With DFT (r2SCAN), we obtain for chalcopyrite Ga₀.₅Al₀.₅P (-1.5% biaxial strain in the (001) plane) a lattice constant a of 5.379 Å, a lattice constant c of 11.08 Å, a density of 3.288 g/cm³, a mean distance to the nearest neighbour of 2.352 Å, a shortest distance from Al to its first shell of neighbours of 2.352 Å and a longest distance from Al to its first shell of neighbours of 2.352 Å.